Computed values

Al2Ga4P3Sb3 (#8) / PBE / average distance between Sb and its 4 nearest neighbours 2.638 Å
SnMnSb2O8 (#12) / PBE / average distance between Sb and its 4 nearest neighbours 1.932 Å